DFT results

formula & space group & case & experiment & functional & remark & result \\
\hline
Pd9Au2Zn & P4/mmm & Li substitutional on Pd (site 1 of 4), substituted fraction x = 1/18 & - & r²SCAN & - & average DOS within approximately ±0.4 eV of the Fermi level 0.880 states/eV per atom \\
Zr3N2 & R3m & (11-20)-oriented surface, 9.6 Å thin film & - & MVS & - & electron work function 3.31 eV \\
HfZrMoZn & F-43m & neutral Hf vacancy, 32-atom cell & - & GGA-PBEsol & - & average DOS within approximately ±0.4 eV of the Fermi level 0.847 states/eV per atom \\
InGa7P8 & Amm2 & As substituting for P (site 3 of 4), 1 in 16 & - & r2SCAN+D4 & - & energy of substitution 0.17 eV \\
Ga5AlPSb5 & P1 & - & - & MS-B86bl & - & theoretical HOMO-LUMO gap 0.047 eV \\
CsHg2TlTeSe3 & P1 & - & - & GGA-PBEsol & doubtful & hole effective mass (harmonic mean over directions) 1.065 m₀ \\
Sc2ZrAl6 & P6/mmm & neutral Al on the Zr site, 54-atom cell, chemical potentials of the pure elements & - & r2SCAN+D3(BJ) & - & energy of formation 1.77 eV \\
Ti4RuCoCu2 & P4mm & neutral Ti on the Ru site, 32-atom host supercell & - & GGA-PBEsol & - & average DOS within approximately ±0.4 eV of the Fermi level 0.921 states/eV per atom; total spin moment per cell 0.000 Bohr magnetons; maximum spin magnetic moment on a single atom 0.000 Bohr magnetons \\
Ag & Fm-3m & (311)-oriented surface, 12.2 Å thin film & Ag (Fm-3m): work function 4.3 eV (bulk) & r2SCAN+rVV10 & - & electron work function 4.26 eV \\
TaZn2Al5 & C2/m & vanadium substitutional on Ta, substituted fraction x = 1/4 & - & vdW-DF-cx & doubtful: it includes the strain energy of another functional's geometry & energy of substitution 0.11 eV \\
Hf3Si2 & P4/mbm & Mg substituting for Hf (4-fold site), 1 in 24 & - & r²SCAN & - & average DOS within approximately ±0.4 eV of the Fermi level 0.587 states/eV per atom \\
ScTiCu4GaAl & P4/mmm & Pb substitutional on Al, substituted fraction x = 1/4 & - & LDA & - & average DOS within approximately ±0.4 eV of the Fermi level 0.330 states/eV per atom \\
BaTeO4 & P21/c & (001)-oriented surface, 13.5 Å thin film & - & r²SCAN & - & CBM depth below vacuum 2.45 eV \\
MgCuSnS4 & Imma & Bi substitutional on Mg, substituted fraction x = 1/4 & - & r2SCAN+SOC & doubtful: it includes the strain energy of another functional's geometry & energy of substitution 1.94 eV \\
Ba2HfSe4 & I4/mmm & - & - & BEEF-vdW & - & electron band mass 0.24 m₀ \\
Mg2SiO4 & Fd-3m & C substitutional on O, substituted fraction x = 1/32 & undoped Mg2SiO4 (forsterite, olivine, Pnma): band gap 8.8 eV (approximate) & GGA-PBEsol & - & theoretical width of the largest electronic gap close to EF 1.815 eV; theoretical HOMO-LUMO gap 1.815 eV \\
ordered CuS0.5Te0.5 & I-42d & - & - & r2SCAN-L & - & theoretical energy gap 0.00 eV \\
TiNi4Al5 & P4/mmm & Co substitutional on Ni (site 2 of 2), substituted fraction x = 1/16 & - & rMS-RPBEl & - & average DOS within approximately ±0.4 eV of the Fermi level 0.519 states/eV per atom \\
ordered In0.5Al0.5As0.5Sb0.5 & R3m & Te substitutional on Sb (next to 1 Al and 3 In), substituted fraction x = 1/8 & - & r2SCAN-L & doubtful: it includes the strain energy of another functional's geometry & energy of substitution 0.06 eV \\
PdAu6Sn & P-6m2 & neutral Pd-on-Au antisite (site 2 of 2), 24-atom cell & - & MS-PBEl & - & average DOS within approximately ±0.4 eV of the Fermi level 0.363 states/eV per atom \\
Sc2C & P-3m1 & - & - & HSE06 & - & theoretical energy gap 0.00 eV \\
BaRhCu2 & R3m & - & - & r²SCAN & - & formation enthalpy -0.12 eV per atom \\
Fe3SnGe & R-3m & (10-11) surface, 12.7 Å film & - & GGA-PBEsol & - & average DOS within approximately ±0.2 eV of the Fermi level 0.717 states/eV per atom; spin polarization around the Fermi energy -3.72 %; maximum spin magnetic moment on a single atom 2.184 Bohr magnetons \\
ZrFeGa5 & P4/mmm & - & - & r²SCAN & - & lattice parameter a 4.082 Å; lattice parameter c 6.687 Å \\
La3Zn2CdGa9 & F222 & - & - & MACE-MPA-0 (machine-learned potential) & - & V/N 20.8 A^3/atom \\
ordered Ga0.75Al0.25P0.25Sb0.75 & - & thin film exposing the (11-20) face, thickness t ≈ 8 Å (ordered-cell indices), Bi substitution at the outermost Sb sites & - & BEEF-vdW & - & CBM depth below vacuum 3.87 eV \\
HT-TiPtGe & - & (010)-oriented surface, 7.7 Å thin film & - & r2SCAN+SOC & - & electron work function 4.60 eV \\
Hf4C2AsSe & P-6m2 & - & - & HSEsol & - & theoretical energy gap 0.00 eV \\
LaMnIn5 & P4/mmm & Hg substitutional on In (12-fold site), substituted fraction x = 1/20 & - & GGA-PBEsol & - & average DOS within approximately ±0.4 eV of the Fermi level 0.607 states/eV per atom; spin polarization around the Fermi energy -31.09 %; total spin moment per cell 10.85 Bohr magnetons; maximum spin magnetic moment on a single atom 3.082 Bohr magnetons \\
CoSeBr & Pmmn & sheet, 2 layers & - & TASK & - & average DOS within approximately ±0.2 eV of the Fermi level 0.226 states/eV per atom; maximum spin magnetic moment on a single atom 0.182 Bohr magnetons \\
Y3AuAl3Ge2 & P-62m & (10-10) surface, 12.1 Å film & - & HSE06 & doubtful: it includes the strain energy of another functional's geometry & γ_surf 1.01 J m-2 \\
Ir2CoZn & - & thin film exposing the (100) face, film thickness ~9 Å & - & optPBE-vdW & - & magnetic moment per atom 0.16 μ_B/atom \\